Calculated properties

a-InGaO (In:Ga = 1:1), Ga atom (with a share of the trapped electrons; neighbours O at 1.84, 1.94 and 2.02 Å; nearest metal In at 2.79 Å; 4.09 Å from the defect) at an O vacancy holding one H (charge -1; as H on metal; the missing O was bonded to 1 In and 2 Ga; nearest metals Ga at 1.7 Å, In at 2.0 Å, Ga at 3.0 Å, Ga at 3.5 Å and Ga at 3.5 Å)
functional: r²SCAN ΔSCF
remark: not checked against measurements; a learned potential made the glass; it may ionize in a larger cell; metals trap two of the electrons, and in HSE06 such forms are almost never as stable as charge +1; includes a lasting rearrangement of the glass; without the cell's charged background, about 0.2 eV higher per unit of positive charge
core-level Ga 2p binding-energy shift (relative to its element's mean in the defect-free film): -0.79 eV

In-Ga-Zn oxide (amorphous, 3:2:1 metal atomic ratio), Ga atom (bonded to 5 O; 4.00 Å from the defect) at interstitial H (charge -1; as a hydroxyl; nearest metals Ga at 2.4 Å, In at 2.5 Å, In at 2.8 Å, In at 3.0 Å and In at 3.6 Å)
functional: DFT (r2SCAN)
remark: not checked against measurements; a learned potential made the glass; it may ionize in a larger cell; metals trap two of the electrons, and in HSE06 such forms are almost never as stable as charge +1; without the cell's charged background, about 0.2 eV higher per unit of positive charge; with the core hole its sign may differ
initial-state Ga 1s binding-energy shift (relative to its element's mean in the defect-free film): -0.26 eV
initial-state Ga 1s binding-energy shift (relative to the same atom without the defect): -0.36 eV

HfO2 [Pca21], La on Hf's site, net spin 1 μB at charge 0 and 0 μB at charge -1
functional: HISS
remark: the same atoms are lower as another defect; such values missed their lab check
vertical emission energy if radiative (electron capture at charge 0): 4.06 eV
vertical photoionization energy (hole release from charge 0): 2.90 eV

surface reaction Al(C2H5)2F* → Al(C2H5)2* + F* on aluminum-terminated D023-ZrAl3(110)
functional: rev-vdW-DF2
remark: this method missed its lab check; a reactant or product has no intact minimum
activation barrier from the adsorbed reactant: 0.41 eV
energy of the transition state relative to the gas-phase reactant: -1.28 eV